Task: estimate the r2SCAN ΔSCF on r2SCAN+rVV10 geometries result for a Ti atom (in C7H13N2Ti; bonded to 2 N and 5 C, and to N of the surface) of the adsorbed product of the step N-Ti(C5H5)(NMe2)2* + NH3 → N-Ti(C5H5)(NH2)(NMe2)* + HNMe2 (earlier: TiCp(NMe2)3 binds at N-H and loses NMe2 as HNMe2) on TiN(111) slab capped by a complete layer of NH in place of the next N plane (areal coverage of 1.08 per square nanometer) (remark: its lab check passed, but had no case like this; an idealized termination; the product may have lower forms; less sure for a transition metal in a compound).
Answer: core-level Ti 2p3/2 binding-energy shift (relative to the substrate's own line) 1.06 eV, initial-state part of the Ti 2p3/2 shift (relative to the substrate's own line) 0.80 eV and final-state (screening) part of the Ti 2p3/2 shift (relative to the substrate's own line) 0.26 eV

Task: estimate the DFT (r2SCAN) result for ruthenium at the coincidence-lattice interface of iridium (111) with the nitrogen-terminated (0001) face of WC-type TaN (1.02 nm² of interface per solute atom, surface cell ratio 16:13, relative rotation 13.9°, residual TaN strain 2.7% / 2.7%) (remark: this method missed its lab check; an idealized interface, with no sites tried inside the TaN; the fracture surfaces are metastable).
Answer: Rice-Wang change in the work of separation per solute atom (negative if embrittling) (solute on the Ir fracture surface) 0.00 eV and change in the work of separation per area (solute on the Ir fracture surface) 0.00 J/m²

Q: What does r2SCAN ΔSCF on r2SCAN+rVV10 geometries give for a C atom (bonded to H and 2 C; one of 5 alike) of intact adsorbed aniline on bare GaN (10-10) substrate (areal coverage of 1.01 per square nanometer) (remark: not checked against measurements)?
A: The core-level C 1s binding-energy shift (relative to C bonded to H and 2 C in gaseous aniline, a mean over 5 such atoms) is 0.31 eV, the initial-state part of the C 1s shift (relative to C bonded to H and 2 C in gaseous aniline, a mean over 5 such atoms) is 1.68 eV and the final-state (screening) part of the C 1s shift (relative to C bonded to H and 2 C in gaseous aniline, a mean over 5 such atoms) is -1.37 eV.

Task: estimate the hybrid DFT (HSE06) result for a regular Hf atom (as a self-trapping site) near the interface of HfO2/SiO2 on Si(001) (model 2) (0.5 Å into the amorphous SiO2 from interface 2, the first interface of SiO2 with HfO2, at a site bonded to 5 O) (remark: one site in one model).
Answer: net spin moment (charge state 0) 0.00 μB

Q: What does DD-PBE0 on HSE06 geometries give for Sr_Hf–Ti_Hf in hafnium zirconium oxide HfZrO₄ (Pc) (polar orthorhombic phase, alternating Hf/Zr (001) layers, charge state -1, S = 1/2, approximately C1 symmetry) (remark: this charge is never the stable one)?
A: The net spin on all the Hf atoms is -0.02 electrons, the net spin on all the O atoms is 1.00 electrons, the net spin on all the Sr atoms is 0.02 electrons, the net spin on all the Ti atoms is 0.00 electrons and the net spin on all the Zr atoms is 0.00 electrons.

Task: estimate the TASK on r2SCAN geometries result for the F-43m AlAs host with carbon incorporated at 1.56% of the arsenic lattice positions (3.4×10²⁰ cm⁻³) (periodic dopants in the neutral charge state, lattice vectors of the r2SCAN-relaxed undoped host, spin-orbit effects omitted) (remark: not checked against measurements).
Answer: Fermi level below the valence band edge (undoped host with as many holes in jellium) 0.091 eV

Task: estimate the DFT (r2SCAN) result for a Zn atom (bonded to 3 O and 1 H; to 3 O without the defect; 1.80 Å from the defect) at an O vacancy holding one H (charge -1; as H on metal; the missing O was bonded to 4 Zn; nearest metals Zn at 1.6 Å, Zn at 1.8 Å, Zn at 1.8 Å, Zn at 2.5 Å and Zn at 3.4 Å) in amorphous Ga-Zn oxide (Ga:Zn = 1:5) (remark: such values missed their lab check; a learned potential made the glass; metals trap two of the electrons, and in HSE06 such forms are almost never as stable as charge +1).
Answer: quadrupole coupling C_Q of ⁶⁷Zn 21.4 MHz and field-gradient asymmetry η 0.72

Task: estimate the hybrid DFT (HSE06) result for an In vacancy near the interface of pseudomorphic In0.5Ga0.5As on InP(001) (3.7 Å into the InP from interface 1, at a site bonded to 4 P) (remark: one site in one model; one charge is only metastable; the defect moves or rebonds away from this site; this method missed its lab check).
Answer: transition level above valence band of In0.5Ga0.5As (+1/0) 0.71 eV, transition level below conduction band of In0.5Ga0.5As (+1/0) -0.19 eV, transition level above valence band of InP (+1/0) 1.17 eV, transition level below conduction band of InP (+1/0) 0.15 eV, transition level above valence band of In0.5Ga0.5As (+1/-3) 0.59 eV and transition level below conduction band of In0.5Ga0.5As (+1/-3) -0.08 eV

Task: estimate the rev-vdW-DF2//r2SCAN+rVV10 result for the etch step (*Si)3SiI + HI(g) → (*Si)2SiI2 + *SiH (HI breaking the Si-Si back bond) on H-Si(111) surface with each top Si atom singly terminated (cell area 1.15 nm²) (remark: not checked against measurements).
Answer: adsorption energy before reaction (negative if bound) -0.23 eV and reaction energy (from the separated reactants to the product) 0.62 eV

Q: What does transition-state theory on rev-vdW-DF2//r2SCAN+rVV10 give for the reaction H2(g) + Cl* → H* + HCl(g) (exchange with a surface group; the molecule's H atom bonds to the surface group's Cl atom, and the rest of the molecule stays on the surface) at a surface In atom on otherwise unpassivated InAs(110) surface (co-adsorbed H on an adjacent As, slab supercell with 1.57 nm² surface area per side) (remark: not checked against measurements; a lower path may exist)?
A: The log10 of the rate of crossing the barrier in s⁻¹ (from the gas at 1 Torr, per free site, 400 °C) is -7.5, the log10 of the rate of crossing the barrier in s⁻¹ (from the gas at 1 Torr, per free site, 550 °C) is -5.5 and the log10 of the rate of crossing the barrier in s⁻¹ (from the gas at 1 Torr, per free site, 700 °C) is -4.0.

Task: estimate the DFT (r2SCAN) result for interstitial Cu at the Ga core of the 60° perfect dislocation in gallium arsenide GaAs (F-43m) (Burgers vector 1/2⟨110⟩, line along ⟨110⟩, glide plane (111), core structure: glide set, with a 5/7 ring and a single period, one defect per 16.0 Å of line) (remark: not checked against measurements; includes the potential of a charged line, which depends on the cell).
Answer: transition level above the bulk valence band (+1/0, at the core) 0.31 eV and transition level above the bulk valence band (0/-1, at the core) 0.39 eV

Task: estimate the DD-r2SCAN result for S_Ge–Sn_Ge in α-Ge (spin state with total moment 0 μB for defect charge +2 and 1 μB for defect charge +1) (remark: such values missed their lab check).
Answer: relaxation energy (charge +2, from the geometry of charge +1) 0.04 eV, Huang Rhys factor (charge +2, from the geometry of charge +1) 2.5, effective phonon energy (charge +2, along the +2/+1 configuration coordinate) 14 meV, relaxation energy (charge +1, from the geometry of charge +2) 0.03 eV, Huang Rhys factor (charge +1, from the geometry of charge +2) 2.3 and effective phonon energy (charge +1, along the +2/+1 configuration coordinate) 14 meV